* a-SiO2 with a surface OH coverage of 4.1 per nm², reaction BuSH → SBu* + H* (by S-H scission, opening one of the surface's Si-O bonds; BuSH = butanethiol), 1.45 nm² supercell, gas pressure 10 Pa: transition-state theory on rev-vdW-DF2//r²SCAN+rVV10 (remark: this method missed its lab check on sticking probabilities; a lower path may exist; one patch of a glass that a learned potential made; the product can fall back, so it assumes a further step that takes 1 s; the slab has a lower form; with estimated vibrations) log10 of the net rate per site in s⁻¹, ignoring competing reactions (150 °C) -12.0, log10 of the net rate per site in s⁻¹, ignoring competing reactions (250 °C) -12.5, log10 of the net rate per site in s⁻¹, ignoring competing reactions (350 °C) -12.8, log10 of the net rate per site in s⁻¹, ignoring competing reactions (450 °C) -13.0